Simulation summary

formula  space group  system  theory  remark  result
D03 TaW₃  -  (1 1 0) surface, 4.5-Å-thick slab  DFT (PBE)  doubtful  density of states within about 0.2 eV of the Fermi level 0.914 states/eV per atom
B2 RuTi  Pm-3m  (110) surface, 4.3 Å film  r2SCAN meta-GGA  -  density of states within about 0.2 eV of the Fermi level 0.716 states/eV per atom
IrO₂  #136  (1 0 0) surface, 6.7-Å-thick slab  DFT (PBEsol)  -  density of states within about 0.2 eV of the Fermi level 0.788 states/eV per atom
BeOs₂Si  -  slab cut parallel to the (110) plane, ca. 8 Å thick, in the ordered crystal's own setting, outermost Be sites occupied by Cd  DFT (PBE)  -  density of states within about 0.2 eV of the Fermi level 0.737 states/eV per atom
Lu₂Pt₂BiSb  #160  (112̄0) surface, 4.6-Å-thick slab  DFT (PBEsol)  doubtful  density of states within about 0.2 eV of the Fermi level 0.139 states/eV per atom
L10 FePt  -  (1 1 0) surface, 5.7-Å-thick slab  LDA (VWN)  -  density of states within about 0.2 eV of the Fermi level 1.078 states/eV per atom; largest spin moment on one atom 3.108 μB
Li₂GaPTe  -  slab cut parallel to the (110) plane, ca. 10 Å thick, in the ordered crystal's own setting, outermost Li sites occupied by Cu  revPBE  doubtful  density of states within about 0.2 eV of the Fermi level 0.330 states/eV per atom
IrCo  #166  (112̄0) surface, 6.5-Å-thick slab  DFT-LDA  doubtful  density of states within about 0.2 eV of the Fermi level 1.571 states/eV per atom